Computed values

r2SCAN gives a free-standing 0.93 nm diameter [111] nanowire of cubic intermetallic Al3Sc (Pm-3m) (28-atom Al21Sc7 repeat unit, axial transport at 300 K) (remark: not checked against measurements; magnetic here, unlike the bulk, perhaps spuriously; another spin state competes; the k-mesh may miscount a channel) a ballistic conductance (Fermi level shifted by -0.2 eV) of 3.51 G₀, a ballistic conductance (Fermi level shifted by -0.1 eV) of 1.75 G₀, a ballistic conductance (Fermi level shifted by +0.1 eV) of 1.73 G₀ and a ballistic conductance (Fermi level shifted by +0.2 eV) of 2.57 G₀.